| Compound | System | Theory | Zinc-67 nuclear quadrupole coupling constant (NQCC) [MHz] | N↑ − N↓ in the atom's Voronoi cell [electrons] |
|---|---|---|---|---|
| zinc oxide | Li on the Zn site paired with Na on the Zn site (LiZn–NaZn), charge -1, spin 1/2, about C1 symmetry, nucleus: Zn with 4 O at 1.95 to 1.99 Å, 1.99 Å from the atom with the most spin | DD-PBE0 on HSE06 geometries | 14.5 | 0.006 |